First-principles data

Formula	Space group	Case	Functional	Result
D019 GaFe3	P6_3/mmc, hexagonal	+1% uniaxial deformation along [0001]	PBEsol+DMFT	calculated bandgap 0.00 eV
Pt4GeS5	R-3m	-	hybrid DFT (HSE06)	density of states N(E) averaged over approximately EF ± 0.2 eV 0.400 states/eV per atom